RPBE//rev-vdW-DF2 gives the elementary step Si3H8* + * → SiH3SiH2SiH2* + H* on tetragonal MoSi2(112) with Si termination an ETS relative to the gas-phase reactant of 0.74 eV.
optB88-vdW//rev-vdW-DF2 predicts that the reaction Ru(acac)2(CO)2* → Ru(acac)2(CO)* + CO* on Ru(0001) precovered with 5.7 NH per nm² (1.59 nm² cell, acac: acetylacetonate) (remark: the same calculation in rev-vdW-DF2 missed its lab check on clean surfaces' barriers; any barrier to entering the layer is left out) has an ETS relative to the gas-phase reactant of -2.08 eV.
r2SCAN+rVV10//rev-vdW-DF2 gives the reaction CH3CH2OH* → CH3CHOH* + H* on Mo(110) precovered with 5.3 Br per nm² (1.12 nm² cell) (remark: the same calculation in rev-vdW-DF2 missed its lab check on clean surfaces' barriers; the barrier may be too high, as the path starts above the reactants' lowest state; the layer rearranges into a higher form than its reference, and a lower one may exist; any barrier to entering the layer is left out) an ETS relative to the gas-phase reactant of 0.07 eV.
RPBE//rev-vdW-DF2 predicts that the reaction Ir(acac)3* → Ir(acac)2* + acac* on Ir(111) precovered with 3.7 NH per nm² (1.61 nm² cell, acac: acetylacetonate) (remark: the search may have missed a lower arrangement of the layer) has an ETS relative to the gas-phase reactant of 4.62 eV.
RPBE//rev-vdW-DF2 predicts that splitting of chemisorbed SiClF3 into adsorbed SiClF2 and a fluorine adatom on Si-terminated C54-type TiSi2(111) (remark: DFT didn't follow the whole path) has an ETS relative to the gas-phase reactant of 1.20 eV.
rev-vdW-DF2 predicts that the reaction Al(iPr-amd)I2* → Al(iPr-amd)I* + I* on Al/Co-terminated CoAl(110) (iPr-amd: N,N'-diisopropylacetamidinate) (remark: this method missed its lab check; the program warned about an electronic state) has an ETS relative to the gas-phase reactant of -3.40 eV.
rev-vdW-DF2 gives the reaction Rh(cod)(Cp)* → Rh(cyclo[CH2CH2CHCHCH2CHCHCH])(Cp)* + H* on Rh(111) precovered with 10.2 H per nm² (1.57 nm² cell, cod: 1,5-cyclooctadiene) (remark: this method missed its lab check on clean surfaces' barriers; any barrier to entering the layer is left out) an ETS relative to the gas-phase reactant of -0.57 eV.
RPBE//rev-vdW-DF2 gives the reaction Al(CH3)3* → Al(CH3)2* + CH3* on Al/Ni-terminated NiAl(110) precovered with 7.5 Cl per nm² (0.94 nm² cell) an ETS relative to the gas-phase reactant of 1.62 eV.